DFT results

According to PBE0-D3(BJ)//ωB97X-D3(BJ), O-atom loss on electron ionization of gaseous RuO₃F (products: RuO₂F⁺ + O + 2 e⁻) (remark: not checked against measurements; the double hybrid and the other functionals disagree; a ground state's spin is unsure) has a thermochemical threshold energy at 0 K of 14.00 eV.
According to ωB97M-V//ωB97X-D3(BJ), the gas-phase dissociative electron attachment e⁻ + i-C3F7 → CF3CCF3 + F⁻ (parent molecule: heptafluoroisopropyl radical) (remark: not checked against measurements) has a thermochemical threshold energy at 0 K of 1.85 eV.
According to CCSD(T)//ωB97X-D3(BJ), the gas-phase ion-pair formation e⁻ + BiMe2 → BiMe⁺ + CH3⁻ + e⁻ (remark: not checked against measurements) has a thermochemical threshold energy at 0 K of 9.11 eV.
At the B2GP-PLYP-D3(BJ)//ωB97X-D3(BJ) level, the electron-induced heterolytic dissociation RuBr₂(CO)₂ → RuBr₂(CO)⁻ + CO⁺ in the gas phase (remark: not checked against measurements) shows a thermochemical threshold energy at 0 K of 12.57 eV.
According to ωB97M-V//ωB97X-D3(BJ), the gas-phase dissociative electron attachment e⁻ + SnMe(NH2)3 → SnMe(NH2)2 + NH2⁻ (remark: not checked against measurements) has a thermochemical threshold energy at 0 K of 2.51 eV.
At the r2SCAN-D4//ωB97X-D3(BJ) level, gas-phase dissociative attachment (e + CF₃COOH → OH⁻ + CF₃CO) (parent molecule: trifluoroacetic acid) (remark: not checked against measurements) shows a thermochemical threshold energy at 0 K of 2.95 eV.
According to B2GP-PLYP-D3(BJ)//ωB97X-D3(BJ), the gas-phase electron-impact dissociative ionization SnHCl + e⁻ → Cl⁺ + SnH + 2e⁻ (remark: not checked against measurements) has a thermochemical threshold energy at 0 K of 16.71 eV.
At the r2SCAN-D4//ωB97X-D3(BJ) level, the gas-phase dissociative electron attachment e⁻ + Co(SiH3)(CO) → Co(CO)⁻ + SiH3 (remark: not checked against measurements) shows a thermochemical threshold energy at 0 K of 1.53 eV.